Calculated properties

formula, symmetry, case, theory, result
Ca3RhCu, P21/m, -0.8% biaxial strain in the (100) plane, AM05, calculated band-gap energy 0.00 eV
Ti2FeIr2PdZnGa, I212121, -1.2% uniaxial strain along [100], HSE06 hybrid DFT, calculated band-gap energy 0.00 eV
InSeO3H, P-1, -, DFT (PBEsol), mean atomic volume 13.4 Å3/atom
RhLiK2F6, Fm-3m, -, rSCAN, calculated minimum vertical band gap 2.429 eV
W2NbSe2Te4, P3m1, -, optPBE-vdW, density of states N(E) averaged over approximately EF ± 0.2 eV 0.506 states/eV per atom
C6H4S4, P2_1/c, under an applied pressure of 6 GPa, mTASK, harmonic mean of the directional hole effective masses 1.359 mₑ
MoNbS4, P-3m1, -, r²SCAN-L, density of states N(E) averaged over approximately EF ± 0.4 eV 0.371 states/eV per atom
Hg3BeSeTe3, Amm2, under an applied pressure of 3 GPa, r2SCAN meta-GGA, mean atomic volume 28.8 Å3/atom